r²SCAN predicts that AgSn5 (space group Fmmm, No. 69) (remark: doubtful: it relaxed to a cell whose proportions differ from the given one's by over 8%) has a DOS within ~0.4 eV of EF of 0.422 states/eV per atom. EAM (force field) gives the (010) surface of MgNi5 (space group Cmmm) (10.7 Å film) a surface formation energy of 2.10 J m⁻². HSE06 gives the (110) TiPdZnAl surface (space group F-43m, No. 216) (8.7 Å thick film) a DOS within ~0.2 eV of EF of 0.256 states/eV per atom. HSE06 predicts that Sb_Zn in ordered Cd0.75Zn0.25S0.25Se0.75 (space group Amm2, No. 38) (sublattice concentration 1/4) has an energy of substitution of 3.32 eV. MACE-MPA-0 (machine-learned potential) gives Sc_Hf (next to 2 Au, 6 Hf and 5 Zn) in Hf4AuZn3 (space group Pmm2, No. 25) (sublattice concentration 1/16) an energy of substitution of -0.27 eV. optB88-vdW gives I substituting for Te (site 1 of 5) in Hf3ZrSe3Te5 (space group P3m1) (1 in 20) (remark: doubtful: it includes the strain energy of another functional's geometry) an energy of substitution of -0.53 eV. PET-OMat-S (machine-learned potential) gives PdNi2B (space group Cmcm, No. 63) a volume of 10.5 Å^3/atom. PBEsol predicts that the (110) TaMn2Ge surface (space group Fm-3m, No. 225) (8.3 Å thick film) has a work function φ of 4.55 eV. LAK predicts that Sb_Mo in TaMoN (space group P4/nmm, No. 129) (sublattice concentration 1/8) (remark: doubtful: it includes the strain energy of another functional's geometry) has an energy of substitution of 2.86 eV. HSE06 predicts that Ti7Ni3 (space group P6_3mc, No. 186) has a calculated band gap of 0.00 eV. optB88-vdW predicts that Ta16V2N9 (space group C2/m, No. 12) (pair in the close arrangement) has a DOS within ~0.4 eV of EF of 0.431 states/eV per atom. HSE06 predicts that V_Sn^0 (site 2 of 3) in Ba2Pd3AuSn4 (space group P-4m2, No. 115) (supercell size: 30 atoms) has a DOS within ~0.4 eV of EF of 0.465 states/eV per atom. MVS gives Pb_Sn in Ag5Sn (space group R32, No. 155) (doped with 25% lead) a DOS within ~0.4 eV of EF of 0.272 states/eV per atom. HSE06+D3(BJ) predicts that Cl substituting for Se (next to 3 W) in TaWS2Se2 (space group R3m) (1 in 8) (remark: doubtful: the average over energy may be far from the value at the Fermi level itself, and can even change the other way) has a DOS within ~0.4 eV of EF of 0.238 states/eV per atom. PBEsol predicts that Ta4N3 (space group Fmmm) has a lattice parameter c of 8.540 Å, a ρ_calc of 15.68 g/cm^3, an average nearest-neighbour interatomic distance of 2.154 Å and an average distance d_avg from Ta to the 4 nearest atoms of 2.169 Å. r²SCAN+D3(BJ)-ATM predicts that Al_Ga in LaZn5Ga2 (space group Immm, No. 71) (sublattice concentration 1/8) (remark: doubtful: it includes the strain energy of another functional's geometry) has an energy of substitution of 0.31 eV. HSE06 gives the (100) surface of Li4CuNCl2 (space group Immm) (7.2 Å film) a CBM depth below vacuum of 2.36 eV. rVV10 gives Cl_C (site 2 of 2) in 2H graphite (C) (doped with 2.78% chlorine) (remark: doubtful) a total spin magnetic moment of the cell of 0.493 μ_B and a largest on-site spin moment of 0.066 μ_B. HSE06 gives the (10-11) CaO surface (space group P6_3/mmc, No. 194) (8.3 Å thick film) a VBM depth below vacuum of 6.03 eV. TM predicts that a neutral Pt vacancy in Zr2PtNiGe4 (space group Pm) (32-atom cell) (remark: doubtful: the cell, or its vacuum, may be too small for this result) has a DOS within ~0.4 eV of EF of 0.558 states/eV per atom. HISS gives the (100) surface of NaBTiO4 (space group I-4) (12.3 Å film) a CBM depth below vacuum of 3.58 eV. LDA predicts that Y9Al3SO2 (space group P-3m1, No. 164) (remark: doubtful: it includes the strain energy of another functional's geometry) has an energy of mixing ΔE_mix (reference states: Y3AlO and Y3AlS, both in space group Pm-3m) of 6.151 meV atom⁻¹. PBEsol predicts that Sr_i^0 in Li2SrSe2 (space group P-3m1, No. 164) (supercell size: 30 atoms, reference: pure elements) has a defect formation enthalpy ΔHf of 2.37 eV. LDA gives the (11-20) BaIr surface (space group R-3m, No. 166) (8.7 Å thick film) (remark: doubtful) a work function φ of 1.91 eV. HSE06 predicts that the (110) HfFePtAl surface (space group F-43m, No. 216) (8.7 Å thick film) has a DOS within ~0.2 eV of EF of 0.233 states/eV per atom, a spin polarisation near the Fermi level of 40.30 % and a largest on-site spin moment of 2.782 μ_B. rev-vdW-DF2 predicts that the (100) TaIr2Cu surface (space group I4/mmm, No. 139) (7.9 Å thick film) (remark: doubtful: it includes the strain energy of another functional's geometry) has a surface formation energy of 3.15 J m⁻². PBEsol gives V6Fe7 (space group R-3m, No. 166) (remark: doubtful) a compression modulus of 241 GPa. PBEsol gives Ca4In2Ga2PN3 (space group I4mm, No. 107) an energy of mixing ΔE_mix (reference states: Ca2InGaN2 and Ca2InGaP2, both in space group P4mm) of 68.02 meV atom⁻¹. HSE06 predicts that Cl_O in β-PbO2 (space group P4_2/mnm, No. 136) (sublattice concentration 1/16) has a calculated E_LUMO − E_HOMO of 0.000 eV. PBEsol gives O_i^0 in rutile-type ZrO2 (space group P4_2/mnm, No. 136) (Zr-rich case, periodic cell with 24 atoms) a defect formation enthalpy ΔHf of 6.25 eV. HSE06 predicts that a neutral Si vacancy in Ca2Ir3Si (space group R-3m) (24-atom cell, from the pure elements) (remark: doubtful: it includes the strain energy of another functional's geometry) has a defect formation enthalpy ΔHf of 3.62 eV. mBEEF predicts that the (100) Mg3La2Pd2 surface (space group C2/m, No. 12) (14.4 Å thick film) has a work function φ of 2.99 eV.